First-principles data

crystal	space group	case	theory	remark	result
YB4 (yttrium tetraboride)	P4/mbm	r2SCAN lattice parameters and atomic positions	r²SCAN + Boltzmann transport with a constant mean free path	not checked against measurements	transverse orbital magnetoresistance Δρ/ρ (averaged over three axes, with field times mean free path at 100 T nm) 3.8 %; transverse orbital magnetoresistance Δρ/ρ (averaged over three axes, with field times mean free path at 1000 T nm) 110 %; longitudinal orbital magnetoresistance Δρ/ρ (averaged over three axes, with field times mean free path at 100 T nm) 1.7 %; longitudinal orbital magnetoresistance Δρ/ρ (averaged over three axes, with field times mean free path at 1000 T nm) 25 %
amorphous HfO2 with 6.7 OH per nm²	-	reaction [C2H3O2]* + HfCl4 → Cl* + [C2H3O2]HfCl3* at a full inhibitor layer of acetic acid (bound by AcOH + OH* → C2H3O2* + H2O; 6.7 per nm²), less one molecule per cell,, 1.19 nm² cell, gas at 10 Pa	transition-state theory on rev-vdW-DF2//r²SCAN+rVV10	not checked against measurements; an unconfirmed saddle; one patch of a glass that a learned potential made; with estimated vibrations	Arrhenius activation energy of the reaction from the adsorbed state (250 °C) 1.37 eV; log10 of the rate constant of the reaction from the adsorbed state in s⁻¹ (250 °C) -0.1; log10 of the forward rate per site in s⁻¹, ignoring the reverse reaction (250 °C) -1.0
single Br-for-Ti substitution 4.2 Å deep in the Si-terminated C49-TiSi2(021) slab	-	axes a < c < b, Br relaxes off the site	rev-vdW-DF2	this method missed its lab check on pure metals; the real surface would probably be partly covered by its own adatoms; reference state: metastable, as a structure with a displaced host atom lies over 1 eV lower	segregation energy (from the like site 4.5 Å deep, negative if this site is favored) 0.14 eV
Cl on Se's site in free-standing monolayer 1T-PtSe2	-	-	hybrid DFT (HSE06)	such sites, shapes and spins missed their lab check	net spin moment (charge +1) 0.0 μB; distance from the Cl atom to its nearest neighbour, Pt (charge +1) 2.53 Å; Bader charge of the Cl atom (charge +1) -0.38 e; net spin moment (charge 0) 1 μB; distance from the Cl atom to its nearest neighbour, Pt (charge 0) 2.46 Å; Bader charge of the Cl atom (charge 0) -0.41 e
the aqueous cleavage of the Si-Si bond of Si(OH)3-SiH3 (a cluster model of silicon) by F⁻	-	3 further explicit waters, etchant at 1 mol/L, associative path	ωB97M-V/SMD//B3LYP-D4	this method missed its lab check; the change with temperature is unreliable	Gibbs energy barrier at 80 °C (largest rise from the reactants or any minimum reached first) 58.2 kJ/mol; log10 of the Eyring rate per bond in s⁻¹ (80 °C, 1 mol/L of etchant) 4.3
monoclinic zirconia	-	vacant O site complexed with a vacant O site, lowest-energy structure taken separately for each charge	DD-r²SCAN	not checked against measurements	relaxation volume (charge -1, Fermi level at the valence band top) -0.2 Å³; relaxation volume (charge -1, Fermi level at the conduction band bottom) -0.6 Å³
the reaction MoOBr4* → MoOBr3* + Br* on Mo(321)	-	-	rev-vdW-DF2	this method missed its lab check	activation barrier from the adsorbed reactant 0.02 eV; energy of the transition state relative to the gas-phase reactant -6.58 eV
one Cu adatom on the W(110) surface biaxially compressed by 1.5%	-	-	DFT-PBEsol	the same calculation in r2SCAN+rVV10 missed its lab check on metal adatoms	adsorption energy from the free atom (negative if bound) -3.847 eV
amorphous oxide with a metal composition of In:Ga:Zn = 4:2:3	-	O atom (neighbours In at 2.10 Å (which has 6 O), In at 2.15 Å (5 O), In at 2.27 Å (6 O), In at 2.28 Å (5 O); 2.4 Å from the defect) at interstitial H (charge -1; as H on metal; nearest metals In at 1.8 Å, In at 2.0 Å, Ga at 2.1 Å, In at 2.6 Å and In at 3.5 Å)	r²SCAN ΔSCF	not checked against measurements; a learned potential made the glass; usually not the lowest form at this charge; without the cell's charged background, about 0.2 eV higher per unit of positive charge	core-level O 1s binding-energy shift (relative to its element's mean in the defect-free film) -0.54 eV
unimolecular decomposition of CH2OH(g) to HOCH(g) and H(g)	-	parent molecule: hydroxymethyl radical	ωB97M-V//ωB97X-D3(BJ)	not checked against measurements	bond dissociation energy at 0 K 3.44 eV
PdSi	Pnma	randomly placed Si vacancies, 6.2 per 100 lattice sites, or 12% of the Si sites	DFT-PBEsol	a cell changed shape, which a film might not allow	density 7.79 g/cm³; volume change from the perfect crystal with as many sites (uncertain by 0.5 points or more) -3.9 %
Al-Sc compound Al2Sc	Fd-3m	native Al interstitial	RPBE + dilute-defect thermodynamics	not checked against measurements; a host atom left its site as it relaxed	effective formation energy at low temperature (stoichiometric crystal) 3.51 eV